{"compound": "TlMgCrF6", "space_group": "#46", "method": "r²SCAN+U", "net magnetic moment [μB per atom]": 0.00}
{"compound": "ThCo2Ge2", "space_group": "#139", "method": "r2SCAN", "net magnetic moment [μB per atom]": 0.35}
{"compound": "HfAgAu", "space_group": "I4mm", "method": "r2SCAN", "net magnetic moment [μB per atom]": 0.10}
{"compound": "Cd2RhF8", "space_group": "#12", "method": "r2SCAN", "net magnetic moment [μB per atom]": 0.09}
{"compound": "Ni2IrZn", "space_group": "Cm", "method": "r2SCAN", "net magnetic moment [μB per atom]": 0.00}
{"compound": "Sc2Fe3Rh", "space_group": "#194", "method": "r2SCAN", "net magnetic moment [μB per atom]": 1.07}
{"compound": "Sr2Mn(PO4)(P2O7)", "space_group": "#14", "method": "r²SCAN+U", "net magnetic moment [μB per atom]": 0.24}
{"compound": "CrNi5", "space_group": "#65", "method": "r2SCAN", "net magnetic moment [μB per atom]": 0.85}
{"compound": "VMoGaC", "space_group": "#187", "method": "r2SCAN", "net magnetic moment [μB per atom]": 0.00}
{"compound": "CuSO4", "space_group": "P-42c", "method": "r²SCAN+U", "net magnetic moment [μB per atom]": 0.00}
{"compound": "V5CoRu6", "space_group": "#65", "method": "r2SCAN", "net magnetic moment [μB per atom]": 0.03}
{"compound": "Mn2Au3Al", "space_group": "#65", "method": "r2SCAN", "net magnetic moment [μB per atom]": 0.00}